DFT results

At the DFT-PBE level, ruthenium aluminide in P-6m2 (on the lattice of RuIr) (remark: without LO-TO splitting) shows a maximum zone-center phonon frequency (no LO-TO splitting) of 301 cm⁻¹.
At the DFT (LDA) level, GaIn5N6 in Cm (-0.8% uniaxial strain along [001]) shows a longest N bond length in the first coordination shell of 2.163 Å and an average transverse strain of 0.269 %.
According to SCAN, ε-Bi2O3 in Pccn (remark: doubtful: it includes the strain energy of another functional's geometry) has a formation energy from the elements of -1.21 eV per atom. In experiments on Bi2O3 (monoclinic, P21/c), the formation enthalpy is -574 kJ/mol (298 K).
According to DFT-PBEsol, Eu2PtAu in Fm-3m (+2.4% biaxial strain in the (001) plane, other dimensions held) has a net magnetization of 3.47 μ_B/atom.